An O atom (of a hydroxyl; neighbours Zn at 2.02 Å (which has 4 O), Ga at 2.16 Å (5 O), In at 2.32 Å (6 O); H at 0.991 Å; 0.99 Å from the defect) at interstitial H (charge +1; as a hydroxyl; nearest metals Zn at 2.4 Å, Zn at 2.5 Å, In at 2.6 Å, Ga at 2.9 Å and In at 3.0 Å) in amorphous InGaZnO4 cooled from the melt at 3 K/ps was studied in r²SCAN ΔSCF (remark: a learned potential made the glass; includes a lasting rearrangement of the glass; without the cell's charged background, about 0.2 eV higher per unit of positive charge), where its O 1s core-level shift (CLS) from the mean O binding energy in the pristine film equals 1.10 eV.
Within HSE06 ΔSCF on r²SCAN+rVV10 geometries, an O atom (in C3H9AlNO; bonded to C and Al; accepting an H bond from O) of the adsorbed product of the step O-AlMe(OiPr)* + NH3 → O-Al(NH2)(OiPr)* + CH4 (earlier: AlMe2(OiPr) monomer binds at O-H and loses Me as CH4) on (101) surface of α-cristobalite SiO2 with a single-silanol density of 4.9 nm⁻² (surface coverage 0.61 nm⁻²) (remark: not checked against measurements; the product may have lower forms) is found to have an O 1s CLS vs. the central O of C–O–Al in gaseous Me2AlOiPr of 0.13 eV.